Computed values

atomic N adsorbed on α-cristobalite SiO2(101) with 4.9 F per nm², coverage 0.61 per nm² by RPBE-D3//r²SCAN+rVV10 (remark: not checked against measurements; at best metastable, as a reacted form is lower in r2SCAN+rVV10; a bond of the surface opens) -> adsorption energy (negative if bound) -0.41 eV, adsorption energy (against half a free N2 molecule) 4.65 eV